Calculated properties

molybdenum disilicide (MoSi₂) (space group No. 139), randomly distributed N interstitials, 12.2 per 100 lattice sites | GGA-PBEsol (remark: not fully relaxed) | density: 6.05 g/cm³ | volume change from the perfect crystal with as many sites (uncertain by 0.5 points or more): 8.5 %
C diffusion along the Σ5 (001) twist grain boundary in fcc Rh | r²SCAN (remark: this method missed its lab check) | segregation energy from its most stable site in bulk Rh (negative if bound): -0.58 eV
*SiI₂N(C(CH₃)(NCH₃))(CH₃) → *Me-amd + *SiI₂ on NiSi₂(111) (Si-term.), Me-amd: N,N'-dimethylacetamidinate | r2SCAN+rVV10//rev-vdW-DF2 (remark: the same calculation in rev-vdW-DF2 missed its lab check; a reactant or product has no intact minimum) | activation barrier from the adsorbed reactant: 0.78 eV
(2×1) oxygen-covered W(110) surface (½ ML in threefold sites), reaction aniline → C6H6N* + H* (by C-H scission, on the surface's metal atoms), 1.13 nm² cell, gas at 10 Pa | transition-state theory on rev-vdW-DF2//r2SCAN+rVV10 (remark: this method missed its lab check on sticking probabilities; assumes that the H is carried off) | log10 of the net rate per site in s⁻¹, ignoring competing reactions (150 °C): 1.0 | log10 of the net rate per site in s⁻¹, ignoring competing reactions (250 °C): 0.6 | log10 of the net rate per site in s⁻¹, ignoring competing reactions (350 °C): 0.3 | log10 of the net rate per site in s⁻¹, ignoring competing reactions (450 °C): 0.2
parallel-plate capacitor of wurtzite-type AlN(0001) with both W(110) plates grounded, 10 cation planes thick, bcc W strained to fit the film, abrupt single-domain model | PBEsol with a finer k-mesh on r2SCAN+rVV10 geometries (remark: the same calculation in r2SCAN+rVV10 missed its lab check; includes any change in the interface's bonding) | change in the electron barrier on polarization switching (pointing away from the electrode minus toward it): -0.75 eV
step Rh(CH₃C(O)CC(CH₃)O)* → Rh* + CH₃C(O)CC(CH₃)O* on the Al/Rh-terminated RhAl(110) surface | RPBE//rev-vdW-DF2 (remark: this method puts whole depositions too far uphill) | reaction energy (each species adsorbed separately): -0.11 eV
diamond cubic silicon, interstitial scandium, charge +2, spin 1/2, about C3v symmetry, nucleus: Si with 4 Si at 2.35 to 2.36 Å, 4.55 Å from the atom with the most spin, mean of 3 alike | PBEsol on HSE06 geometries | net spin on the atom (in its Voronoi cell): 0.005 electrons
a-InGaZnO₄ at a low density of 4.75 g/cm³, Zn atom (bonded to 3 O and 1 H; to 4 O without the defect; 1.88 Å from the defect) at an O vacancy holding one H (charge +1; as H on metal; the missing O was bonded to 1 Ga and 3 Zn; nearest metals Ga at 1.7 Å, Zn at 2.0 Å, Zn at 2.3 Å, Zn at 2.6 Å and Ga at 3.8 Å) | r²SCAN (remark: not checked against measurements; a learned potential made the glass; without the cell's charged background, about 0.2 eV higher per unit of positive charge; with the core hole its sign may differ) | initial-state Zn 1s binding-energy shift (relative to its element's mean in the defect-free film): 0.74 eV | initial-state Zn 1s binding-energy shift (relative to the same atom without the defect): 1.01 eV